Simulation summary

- a 2-atom Rh cluster on θ-TaN(0001), with a full layer of NH in the places of the next N, lowest heaped or upright form: GGA-PBEsol (remark: an idealized termination) minimum Rh-Rh interatomic distance in the cluster 2.26 Å, shortest distance to a surface N atom 2.04 Å, net atomic charge summed over the cluster, Bader method 0.11 e, Hirshfeld-partitioned net spin moment on the supported cluster 2.1 Bohr magnetons, adhesion energy of the cluster to the support, without cluster relaxation energy (positive = attractive) 1.88 eV
- a 6-atom Rh cluster on fluorinated α-Al2O3(0001), with 15.3 bridging F per nm², lowest heaped or upright form: r2SCAN+rVV10 (remark: its magnetic state differs between methods) minimum Rh-Rh interatomic distance in the cluster 2.47 Å, shortest distance to a surface F atom 2.56 Å, net atomic charge summed over the cluster, Bader method 0.08 e, Hirshfeld-partitioned net spin moment on the supported cluster 12.0 Bohr magnetons, adhesion energy of the cluster to the support, without cluster relaxation energy (positive = attractive) 0.63 eV
- supported Rh_4 cluster on bare TiN(111), Ti-terminated, most favorable lying-down configuration: GGA-PBEsol (remark: includes a change of the slab's own moment; the slab's magnetism may be an artefact) minimum Rh-Rh interatomic distance in the cluster 2.89 Å, shortest distance to a surface Ti atom 2.35 Å, net atomic charge summed over the cluster, Bader method -3.76 e, Hirshfeld-partitioned net spin moment on the supported cluster 0.0 Bohr magnetons, adhesion energy of the cluster to the support, without cluster relaxation energy (positive = attractive) 23.32 eV
- Rh_4 on clean GaN(10-10), most stable structure that is 3D or stands on the surface: r2SCAN+rVV10 minimum Rh-Rh interatomic distance in the cluster 2.39 Å, shortest distance to a surface N atom 2.12 Å, net atomic charge summed over the cluster, Bader method 0.21 e, Hirshfeld-partitioned net spin moment on the supported cluster 3.9 Bohr magnetons, adhesion energy of the cluster to the support, without cluster relaxation energy (positive = attractive) 6.85 eV
- 3-atom rhodium cluster on oxygen-covered Ru(0001) (1/4 monolayer, hcp hollows, 2×2), most favorable lying-down configuration: r2SCAN+rVV10 (remark: the slab's magnetism may be an artefact) minimum Rh-Rh interatomic distance in the cluster 2.60 Å, shortest distance to a surface Ru atom 2.53 Å, net atomic charge summed over the cluster, Bader method 0.02 e, Hirshfeld-partitioned net spin moment on the supported cluster 2.7 Bohr magnetons, adhesion energy of the cluster to the support, without cluster relaxation energy (positive = attractive) 8.60 eV